Bi2OS2 (P4/nmm), under biaxial strain of +2% in the (001) plane by HSE06+D3 (remark: without LO-TO splitting) => highest Γ-point phonon frequency 483 cm-1
Pb2Fe2OS2F2 (I4/mmm), under biaxial strain of -1% in the (001) plane by r²SCAN => magnetic moment 0.89 Bohr magnetons per atom
NiPt (R-3m), under biaxial strain of +2.25% in the (10-10) plane by PBEsol+DMFT => largest local d moment surviving at long times in the paramagnet 0.575 μB, largest instantaneous d-shell magnetic moment 1.064 μB, ratio of the quasiparticle effective mass to the band mass 2.497
Al4AsSbBi2 (P2/m), pressurized to 0.5 GPa by r²SCAN => density of states N(E) averaged over approximately E_F ± 0.2 eV 0.422 states/eV per atom
Ir2PdIn3 (P4/mmm) by MS0 => volume 16.7 A^3/atom
Li2Ca4PNSe2 (I4/mmm) by SCAN+rVV10 (remark: doubtful: the cell and its end members may not have kept one structure) => excess enthalpy over a mechanical mixture of P4/mmm LiCa2NSe and P4/mmm LiCa2PSe -17.36 meV per atom
PbCdSn2Se4 (C2/m), under biaxial strain of -1.5% in the (010) plane by GGA-PBEsol (remark: without LO-TO splitting) => highest Γ-point phonon frequency 154 cm-1
Li2LaInTe4 (P2/m) by r²SCAN => hole effective mass (harmonic mean over directions) 0.503 m_e